Simulation summary

With DFT-r2SCAN, we obtain for an extra Zr atom in amorphous Ta50N32O18 (relaxed from the largest voids, mean over sites) (remark: this method missed its lab check; a learned potential made the glass; an estimate, as the glass settled further at some sites; single hops understate the barrier to diffusion) a solution energy at the easiest hop's saddle (against bulk Zr) of -0.18 eV.

With PBEsol on r2SCAN geometries, we obtain for interstitial W in amorphous Ti37Al27C36 (relaxed from the largest voids, mean over sites) (remark: the same calculation in r2SCAN missed its lab check; a learned potential made the glass; an estimate, as the glass settled further at some sites; other atoms move most in some hops; single hops understate the barrier to diffusion) a solution energy at the easiest hop's saddle (against bulk W) of 2.22 eV.